Calculated properties

formula & space group & system & theory & result & experimental value \\
\hline
tetragonal VTiTaC3 (vanadium titanium tantalum carbide) & I4mm & - & PBEsol & density of electronic states g(E) within roughly 0.2 eV on either side of the Fermi level 0.433 states/eV per atom & - \\
tetragonal Ti5C2N3 & I4/mmm & uniaxial strain ε = +3% along [001] & PBE & density of electronic states g(E) within roughly 0.2 eV on either side of the Fermi level 0.364 states/eV per atom; E(ε) − E(0) 12.36 meV per atom; uniaxial stress (tension positive) 12.94 GPa & - \\
trigonal Pt3Se4Te2 & P3m1 & - & LDA & density of electronic states g(E) within roughly 0.2 eV on either side of the Fermi level 0.325 states/eV per atom & - \\
orthorhombic NbCoCu intermetallic & Imma & +2.4% [001] uniaxial strain, lateral dimensions fixed & r2SCAN & density of electronic states g(E) within roughly 0.2 eV on either side of the Fermi level 0.908 states/eV per atom; spin polarisation near the Fermi level 2.01 %; maximum local spin moment 1.760 μ_B; E(ε) − E(0) 5.794 meV per atom; uniaxial stress (tension positive) 5.785 GPa & - \\
monoclinic W5Mo3 intermetallic & P2 & - & rSCAN & density of electronic states g(E) within roughly 0.2 eV on either side of the Fermi level 0.457 states/eV per atom & - \\
TaSe2 & - & sheet & PBEsol & density of electronic states g(E) within roughly 0.2 eV on either side of the Fermi level 0.791 states/eV per atom & - \\
TiSnPTe2 & - & 2D form & PBE & density of electronic states g(E) within roughly 0.2 eV on either side of the Fermi level 0.493 states/eV per atom & - \\
trigonal VZrS2Se2 & P-3m1 & +3% equibiaxial strain in (0001), other strain components zero & PBE+D3(BJ) & density of electronic states g(E) within roughly 0.2 eV on either side of the Fermi level 0.519 states/eV per atom; spin polarisation near the Fermi level 76.96 %; maximum local spin moment 1.280 μ_B; E(ε) − E(0) 14.72 meV per atom; mean in-plane normal stress in the tension-positive convention 3.693 GPa & - \\
MnZn3 & P63/mmc & - & PBEsol & density of electronic states g(E) within roughly 0.2 eV on either side of the Fermi level 0.429 states/eV per atom; spin polarisation near the Fermi level -18.33 %; maximum local spin moment 3.023 μ_B & MnZn3 (α): ordered moment 2.5 μB (for Mn, neutron diffraction) \\
orthorhombic TiTaSi4 (titanium tantalum silicide) & F222 & - & PBEsol & density of electronic states g(E) within roughly 0.2 eV on either side of the Fermi level 0.254 states/eV per atom & - \\
CoPt2Al2 & Imm2 & - & r2SCAN & density of electronic states g(E) within roughly 0.2 eV on either side of the Fermi level 0.581 states/eV per atom & - \\
tetragonal RuMo4 intermetallic & I4/mmm & at 3 GPa & PBE & density of electronic states g(E) within roughly 0.2 eV on either side of the Fermi level 0.856 states/eV per atom & - \\
orthorhombic Fe2Co3Ni3 intermetallic & Pmmm & +4.5% equibiaxial strain in (001), other strain components zero & PBE & density of electronic states g(E) within roughly 0.2 eV on either side of the Fermi level 0.879 states/eV per atom; spin polarisation near the Fermi level -64.40 %; maximum local spin moment 2.779 μ_B & - \\
trigonal NbWS2Se2 & P3m1 & biaxially strained by +3% in the (0001) plane & PBE+D3(BJ) & density of electronic states g(E) within roughly 0.2 eV on either side of the Fermi level 0.498 states/eV per atom; E(ε) − E(0) 23.99 meV per atom; mean in-plane normal stress in the tension-positive convention 6.453 GPa & - \\
monoclinic TiNb2TaC4 (titanium niobium tantalum carbide) & P2/m & uniaxial strain ε = +1.5% along [100] & r2SCAN & density of electronic states g(E) within roughly 0.2 eV on either side of the Fermi level 0.335 states/eV per atom; E(ε) − E(0) 3.738 meV per atom; uniaxial stress (tension positive) 7.335 GPa & - \\
δ-ZrH2 & Fm-3m & - & LDA & density of electronic states g(E) within roughly 0.2 eV on either side of the Fermi level 0.453 states/eV per atom; average vF 2.621 10⁵ m/s & - \\
orthorhombic NbWO4 (niobium tungsten oxide) & Cmmm & - & PBE & density of electronic states g(E) within roughly 0.2 eV on either side of the Fermi level 0.478 states/eV per atom & - \\
GeSe2 & P63/mmc & - & rev-vdW-DF2 & density of electronic states g(E) within roughly 0.2 eV on either side of the Fermi level 0.516 states/eV per atom; E − E(Fdd2) 234.8 meV per atom & - \\
K & Fm-3m & - & AM05 & density of electronic states g(E) within roughly 0.2 eV on either side of the Fermi level 0.645 states/eV per atom; average vF 9.068 10⁵ m/s; ħω_p (directional average) 4.770 eV; ρ0λ averaged over transport directions 20.04 10⁻¹⁶ Ω m²; total energy with respect to the body-centered cubic phase 26.04 meV per atom & K (Im-3m): plasma energy 3.84 eV (300 K, extrapolated from infrared, Drude fit from infrared) \\
rhombohedral TaWRh3Cu intermetallic & R3m & - & LDA & density of electronic states g(E) within roughly 0.2 eV on either side of the Fermi level 1.057 states/eV per atom & - \\
monoclinic Ru2Co2CuAl3 intermetallic & P2/m & biaxially strained by +3% in the (001) plane & LDA & density of electronic states g(E) within roughly 0.2 eV on either side of the Fermi level 1.065 states/eV per atom & - \\
PtSi & P63mc & - & PBE & density of electronic states g(E) within roughly 0.2 eV on either side of the Fermi level 0.319 states/eV per atom; Voigt–Reuss–Hill shear modulus 8.12 GPa; VRH Young's modulus 23.73 GPa & - \\
β-Ti & - & - & PBEsol & density of electronic states g(E) within roughly 0.2 eV on either side of the Fermi level 2.142 states/eV per atom; average vF 3.101 10⁵ m/s; E − E(P6/mmm) 114.9 meV per atom & - \\
NiAs-type AlAs & - & - & PBE+D3(BJ) & density of electronic states g(E) within roughly 0.2 eV on either side of the Fermi level 0.197 states/eV per atom; average vF 6.639 10⁵ m/s & - \\